{"formula": "BiSbSe3", "case": "sheet", "xc": "PBE", "ionization potential [eV]": 5.64}